Task: estimate the r²SCAN+D3(BJ)-ATM result for orthorhombic NaCa2TaO5 (space group Immm).
Answer: enthalpy of formation -3.02 eV atom⁻¹

Task: estimate the r²SCAN result for orthorhombic Sn4SiGe5 (space group Imm2).
Answer: enthalpy of formation 0.08 eV atom⁻¹

Task: estimate the HSE06 result for MgGeBi2 (space group I-42d).
Answer: enthalpy of formation 0.04 eV atom⁻¹

Task: estimate the GGA-PBEsol result for rhombohedral Y2ZnPt3 (space group R-3m) (on the lattice of Y2ZnNi3).
Answer: ⟨dNN⟩ 2.651 angstrom and mean distance d_avg of the 6 nearest atoms from the Pt site 2.560 angstrom

Q: What does PET-OMat-S (machine-learned potential) give for tetragonal PdAgAl2 (space group P4/mmm)?
A: The enthalpy of formation is -0.46 eV atom⁻¹.

Q: What does HSE06 give for orthorhombic LiAgO (space group Cmmm)?
A: The V/N is 12.2 A^3/atom.

Q: What does GGA-PBEsol give for Ca2Rh3Pd (space group R-3m) (on the lattice of Ca2Rh3Ni)?
A: The mean density of states in a window of roughly ±0.2 eV centred on EF is 0.740 states/eV per atom.

Q: What does PBEsol on HSE06 bands+SOC give for rhombohedral RbBiTe2 (space group R-3m)?
A: The one-third of the trace of the electron mobility tensor at 300 K is 149.6 cm2/V·s, the electron mobility perpendicular to the c axis at 300 K is 206.2 cm2/V·s and the electron mobility along the c axis at 300 K is 36.25 cm2/V·s.

Q: What does HSE12 give for monoclinic GeTiO4 (space group Cc) (-2% biaxial strain in the (100) plane)?
A: The calculated Eg is 6.86 eV.

Task: estimate the BEEF-vdW result for monoclinic TiNi4Ga (space group C2/m).
Answer: V/N 12.2 A^3/atom

Q: What does r²SCAN give for CaZnCu (space group P4/nmm)?
A: The enthalpy of formation is -0.17 eV atom⁻¹.

Q: What does MACE-MPA-0+D3(BJ) (machine-learned potential) give for monoclinic Mg4Pb2Se5S (space group C2/m)?
A: The Hill-averaged shear modulus GH is 34.71 GPa, the E_VRH is 87.71 GPa, the ω_max(Γ) of the simulation cell is 313.9 cm⁻¹, the alloy formation enthalpy from the P-3m1 parent compounds Mg2PbS3 and Mg2PbSe3 is 4.046 meV per atom, the νH is 0.263 and the longitudinal sound velocity vl (polycrystalline) is 4.315 km/s.

Q: What does r²SCAN give for rhombohedral In3AlN4 (space group R3m)?
A: The V/N is 14.3 A^3/atom.

Q: What does SevenNet-0 (machine-learned potential) give for tetragonal Sc3VRu4 (space group P4/mmm)?
A: The V/N is 15.7 A^3/atom.

Task: estimate the HSE06+BSE result for monoclinic SiO2 (space group C2) (+1.5% uniaxial strain along [100], other dimensions held).
Answer: binding energy of the first direct exciton 1.608 eV and real part of the complex refractive index at 589 nm with excitonic effects 1.491
Experiment gives unstrained SiO2 (quartz, P3121) a refractive index of 1.553 (at 589.3 nm, 293 K). Experiment gives unstrained SiO2 (α-quartz, P3121) an exciton binding energy of 0.6 eV (single crystal, approximate, absorption edge minus first exciton peak).

Task: estimate the AM05 result for trigonal Cu2Al7 (space group P-31m) (on the lattice of Ag2Al7) (remark: doubtful).
Answer: mean density of states in a window of roughly ±0.2 eV centred on EF 0.365 states/eV per atom